First-principles data

compound  symmetry  theory  formation enthalpy [eV atom⁻¹]
Ag3Sc3AlS8 (silver scandium aluminum sulfide)  R-3m  r2SCAN  -1.3
SSc2Se  R-3m  r2SCAN  -2.0
intermetallic Y8CuZn2  C2/m  r2SCAN  -0.1
K2Cu3As4O12  C2/m  r2SCAN+U  -1.4
BaCuPu2N4 (barium copper plutonium nitride)  Cmcm  r2SCAN  -1.1
intermetallic Tb3Co3Ga  Cmcm  r2SCAN  -0.3
intermetallic Nb3Co3Ir2  Pmmm  r2SCAN  -0.3
C19H13N  C2/c  r2SCAN+rVV10  0.0
NbRu2Pd  P4/mmm  r2SCAN  -0.2
H3Nb4S6Se2  P-6m2  r2SCAN+rVV10  -1.0
BGeMo2  P6_3/mmc  r2SCAN  -0.2
SrLa5Te8 (strontium lanthanum telluride)  I-4  r2SCAN+rVV10  -1.9
Sr2HgF8 (strontium mercury fluoride)  Immm  r2SCAN  -2.8
CsIBr2  R-3m  r2SCAN+rVV10  -1.0
intermetallic La9In2Sn  P4/mmm  r2SCAN  -0.4
intermetallic Sr8Pd3Ag2  Cmmm  r2SCAN  -0.3
Ce3NpO8 (cerium neptunium oxide)  R-3m  r2SCAN+U  -3.7
CsNiCoCl6 (cesium nickel cobalt chloride)  P312  r2SCAN+U+rVV10  -1.2
K2CeW3O12 (potassium cerium tungsten oxide)  R-3m  r2SCAN  -2.5
C16H30N2O4  C2  r2SCAN+rVV10  -0.3
MgNiCu14  Amm2  r2SCAN  0.0
CuAu14Sb (copper gold antimonide)  Amm2  r2SCAN  0.0
intermetallic Co5CuAl6  Cmmm  r2SCAN  -0.5
Cs3K3PbI8 (cesium potassium lead iodide)  R-3m  r2SCAN+rVV10  -1.5